Simulation summary

AgW3 (space group P2/m), neutral antisite Ag on the W sublattice (Ag_W) (site 2 of 2), 24-atom cell, Ag-rich by PBE -> defect formation energy 1.6 eV
C15 Ir2Y, neutral vacancy on the Y sublattice (V_Y), 24-atom cell, Y-rich by PBE (remark: doubtful: it includes the strain energy of another functional's geometry) -> defect formation energy 4.0 eV
AlN3Sc2 (space group C2/m), neutral vacancy on the N sublattice (V_N) (site 2 of 4), 24-atom cell, from the pure elements by PET-MAD-S 1.6 (machine-learned potential) -> defect formation energy 3.8 eV
GeO8Si3 (space group Cmmm), neutral antisite Ge on the Si sublattice (Ge_Si) (site 1 of 2), 24-atom cell, from the pure elements by SevenNet-0 (machine-learned potential) -> defect formation energy 3.2 eV
C4TiZr3 (space group Pm-3m), neutral vacancy on the Ti sublattice (V_Ti), 32-atom cell, from the pure elements by PBEsol -> defect formation energy 8.3 eV
As5Ga3In3P (space group R3), neutral antisite As on the Ga sublattice (As_Ga), 24-atom cell, from the pure elements by PBE+D4 (remark: doubtful: it includes the strain energy of another functional's geometry) -> defect formation energy 1.8 eV
byströmite (MgO6Sb2), neutral vacancy on the O sublattice (V_O) (site 1 of 2), 36-atom cell, from the pure elements by PBEsol -> defect formation energy 3.7 eV
WMoGe2Si2 (space group P4mm), neutral Mo vacancy, 24-atom cell, from the pure elements by PBE -> defect formation energy 3.0 eV
graphite (C) (space group P63/mmc), neutral C vacancy (V_C) (site 2 of 2), 36-atom cell, from the pure elements by r2SCAN (remark: doubtful: it includes the strain energy of another functional's geometry) -> defect formation energy 7.9 eV
F2NaRb (space group R-3m), neutral interstitial Na (Na_i), 28-atom cell, from the pure elements by r2SCAN -> defect formation energy 2.6 eV
Pb4Se5Sn (space group C2/m), neutral antisite Sn on the Pb sublattice (Sn_Pb) (site 1 of 2), 30-atom cell, from the pure elements by SevenNet-0 (machine-learned potential) -> defect formation energy 0.3 eV
AlLaO3 (space group Imma), neutral vacancy on the La sublattice (V_La), 40-atom cell, from the pure elements by PBEsol -> defect formation energy 12.5 eV
S3SeZn4 (space group P3m1), neutral vacancy on the S sublattice (V_S) (site 1 of 3), 32-atom cell, from the pure elements by r2SCAN+rVV10 -> defect formation energy 4.4 eV
Mg3O8Zn5 (space group Cm), neutral antisite Mg on the Zn sublattice (Mg_Zn) (site 2 of 4), 32-atom cell, from the pure elements by r2SCAN+D3(BJ)-ATM (remark: doubtful: it includes the strain energy of another functional's geometry) -> defect formation energy -2.5 eV
N2NbTa (space group P-6m2), neutral antisite Nb on the Ta sublattice (Nb_Ta), 48-atom cell, from the pure elements by PBEsol -> defect formation energy -0.2 eV
ClIn (space group Cmcm), neutral vacancy on the Cl sublattice (V_Cl), 24-atom cell, In-rich by r2SCAN -> defect formation energy 1.3 eV
Ga3AlP4 (space group Pmm2), neutral Al-on-Ga antisite (site 2 of 2), 32-atom cell, from the pure elements by PET-MAD-S 1.6 (machine-learned potential) -> defect formation energy -0.4 eV
half-Heusler BiPtY, neutral vacancy on the Bi sublattice (V_Bi), 24-atom cell, from the pure elements by LDA -> defect formation energy 3.6 eV
Ga3Hf5 (space group P63/mcm), neutral vacancy on the Ga sublattice (V_Ga), 32-atom cell, Ga-rich by PBEsol (remark: doubtful: it includes the strain energy of another functional's geometry) -> defect formation energy 3.9 eV
Al3Ni (space group Cmmm), neutral vacancy on the Al sublattice (V_Al) (next to 8 Al and 4 Ni), 32-atom cell, Ni-rich by PBE (remark: doubtful) -> defect formation energy 0.6 eV
GeSi4 (space group C2), neutral O interstitial (O_i), 30-atom cell, Ge-rich by PBEsol -> defect formation energy -2.7 eV
Cu4Ge2Hf3 (space group P-62m), neutral C interstitial (C_i), 27-atom cell, from the pure elements by MACE-MPA-0 (machine-learned potential) -> defect formation energy 0.3 eV
CHfN2Ti2 (space group Imm2), neutral vacancy on the N sublattice (V_N) (site 2 of 2), 30-atom cell, from the pure elements by PBEsol -> defect formation energy 2.9 eV
As5GaIn4 (space group Cm), neutral vacancy on the In sublattice (V_In) (site 3 of 4), 30-atom cell, from the pure elements by MACE-MPA-0+D3(BJ) (machine-learned potential) -> defect formation energy 2.2 eV
Si9Sn (space group Cm), neutral vacancy on the Si sublattice (V_Si) (site 5 of 9), 30-atom cell, Si-rich by PBE -> defect formation energy 3.2 eV
Al5GaP6 (space group Pm), neutral interstitial P (P_i), 24-atom cell, from the pure elements by PBE+D3(BJ) (remark: doubtful: it includes the strain energy of another functional's geometry) -> defect formation energy 3.4 eV
SnGe3Si2N8 (space group Pm), neutral Ge vacancy (site 2 of 3), 28-atom cell, from the pure elements by LAK (remark: doubtful: it includes the strain energy of another functional's geometry) -> defect formation energy 8.6 eV
C2SiW (space group P63mc), neutral vacancy on the W sublattice (V_W), 32-atom cell, from the pure elements by PBEsol -> defect formation energy 2.6 eV
2H-Se2W, neutral O interstitial (O_i), 24-atom cell, W-rich by LDA (remark: doubtful: it includes the strain energy of another functional's geometry) -> defect formation energy -0.8 eV
LaYH6O6 (space group P-6), neutral H vacancy (site 2 of 2), 28-atom cell, from the pure elements by r2SCAN -> defect formation energy 2.7 eV
WMoS4 (space group P-6m2), neutral Mo vacancy, 24-atom cell, from the pure elements by rev-vdW-DF2 -> defect formation energy 6.7 eV
Ga5InTe6 (space group Cm), neutral antisite In on the Ga sublattice (In_Ga) (site 2 of 5), 36-atom cell, from the pure elements by LDA (remark: doubtful: it includes the strain energy of another functional's geometry) -> defect formation energy 0.1 eV